First-principles data

With GGA-PBEsol, we obtain for IrCo4Ag (space group P3m1, trigonal) a transverse elastic wave velocity in the polycrystal of 2.757 km s⁻¹ and a Debye temperature from elastic wave velocities of 398.3 K.
Calculations on CoAg (space group P4/nmm, tetragonal) with HSE yield a net spin moment of 1.0 μB per atom.
Calculations on Co3Ga (space group Cmcm, orthorhombic) (FM state) with HISS yield a computed band gap of 0.0 eV.
With r²SCAN, we obtain for U2OsC2 (space group I4/mmm, tetragonal) (remark: doubtful) a min. optical phonon freq. at Γ (imag. as negative) of 98.13 cm^-1.